Computed values

1. BiSbSe3, two-dimensional structure: LAK electron affinity (EA) 4.69 eV